LiCu₂I₃ (Imm2) (gap: HSE06, wavelength: 589, thickness: 500) was studied in PBE with spin-orbit coupling, by independent particles and with the shift to HSE06's gap, where its IPA optical dielectric constant including spin-orbit interaction equals 4.64.